DFT results

Sr4InGa5Si2 (space group Imm2) (on the lattice of Ba4InGa5Si2) was studied in HSE12s, where its density of states N(E) averaged over approximately E_F ± 0.4 eV equals 0.326 states/eV per atom.
Within PBEsol, NaSrBi (space group F-43m) (remark: without LO-TO splitting) is found to have a highest-frequency Γ mode without LO–TO splitting of 137 cm-1.
RuLiZn2 (space group Fm-3m) was studied in HSE06, where its heat of formation equals -0.11 eV/atom.
Within SevenNet-0 (machine-learned potential), MgP2O6 (space group P-31m) (remark: without LO-TO splitting) is found to have a highest-frequency Γ mode without LO–TO splitting of 891 cm-1.
Within HSE06, AuPdSb (space group P213) is found to have a computed band gap of 0.00 eV.
Within r2SCAN, CrB-type nickel monoboride ([010] axis strained uniaxially by -1.5%) is found to have a distance from boron to the furthest atom in its first coordination sphere of 1.778 Å and a mean strain normal to the load axis of 0.500 %.
RbKPdBr4 (space group Pmmm) (at 1.5 GPa) was studied in HSE06, where its computed band gap equals 2.59 eV.
MgYAuGa (space group F-43m) ([110] axis strained uniaxially by -1%) was studied in TM, where its V/N equals 19.9 Å^3/atom.